First-principles data

formula & space group & system & functional & remark & result & measured \\
\hline
Co1 Fe3 Ni4 & P4/mmm & fixed Fe3CoPt4 cell & DFT (PBEsol) & - & net spin moment 1.64 μB per atom & - \\
Al4 O4 Si1 & Cmc2_1 & - & DFT (PBEsol) & - & formation energy -2.12 eV/atom & - \\
Mg1 O3 Si1 & P2_1/c & under biaxial strain of +3% in the (100) plane, other dimensions fixed & DD-PBE0 & - & calculated Eg^dir 8.393 eV & unstrained Mg1 O3 Si1 (enstatite, Pbca): band gap 8.8 eV (300 K, normal-incidence specular reflectance) \\
Bi1 Cs1 S2 & R3m & - & WC & - & formation energy -0.81 eV/atom & - \\
Cd1 Cu2 Sc3 & P4/mmm & - & hybrid DFT (HSE06) & - & DOS within ~0.2 eV of EF 0.477 states/eV per atom; polycrystalline shear modulus in the Voigt-Reuss-Hill approximation 40.79 GPa; polycrystalline Young's modulus (Hill) 104.8 GPa; single-crystal elastic constant C11 121.2 GPa; single-crystal elastic constant C12 54.90 GPa; single-crystal elastic constant C13 68.17 GPa & - \\
CrNbZn4 & F-43m & - & SCAN & - & DOS within ~0.2 eV of EF 0.338 states/eV per atom; spin polarization P close to the Fermi level -96.37 %; highest spin magnetic moment among all atomic sites 3.214 μB & - \\
Ag1 F2 H1 & R-3m & - & DFT (PBEsol) & - & average volume per atom 13.8 Å³ per atom & - \\
ordered Ga0.25Al0.75As & R3m & -2% isotropic strain within the (0001) plane & DFT (PBEsol) & - & average volume per atom 22.2 Å³ per atom & - \\
CaCdMg4Cu4 & P-1 & - & hybrid DFT (HSE06) & - & calculated VBM–CBM gap 0.00 eV & - \\
Cl1 Lu1 O4 Sb2 & P4/mmm & - & MGGAC & - & conduction-band effective mass 0.28 m_e & - \\
ordered ZnTe0.4S0.2Se0.4 & P1 & ordered P1 structure with 67% unlike-atom pairs & DFT (PBEsol) & - & calculated VBM–CBM gap 1.26 eV & - \\
Al3 La2 Ni4 Zn1 & P-4m2 & - & MACE-MPA-0 (machine-learned potential) & without LO-TO splitting & highest Γ-point phonon frequency 287 cm-1 & - \\